Within PBEsol on HSE06 geometries, N-site F paired with N-site F (FN–FN) in GaN (charge +1, spin 1/2, about C1 symmetry, nucleus: Ga with 1 F at 1.88 Å, 2 N at 1.92 to 1.93 Å and 1 Ga at 2.51 Å, 3.19 Å from the atom with the most spin) (remark: this charge is never the stable one; the isotropic part lacks core polarization) is found to have an isotropic ⁶⁹Ga hyperfine coupling a of 1005 MHz and an axial ⁶⁹Ga hyperfine coupling b (A∥ = a + 2b) of 40.5 MHz.